First-principles data

MS2 run on HfSeTe in P3m1 (remark: doubtful: it includes the strain energy of another functional's geometry) finished: ΔHf = -1.09 eV per atom